amorphous SiO2 with 4.1 OH per nm², Nb atom (in F3Nb; bonded to 3 F, and to 3 O of the surface) of the adsorbed product of the step O-H* + O-NbF4* → (O)2NbF3* + HF (earlier: NbF5 monomer binds at O-H and loses F as HF), coverage 0.69 per nm² by PBEsol ΔSCF on r2SCAN+rVV10 geometries (remark: its lab check passed, but had no case like this; one small patch, and a learned potential made the glass; the surface is metastable, as it has a lower form; its calibration, in a metal, may not carry over; the product may have lower forms; less sure, as electrons probably drifted into a level that the hole pulls down; less sure for a transition metal in a compound) -> Nb 3d5/2 BE (vs. E_vac of the adsorbate-free surface, one-point calibration to experiment) 214.15 eV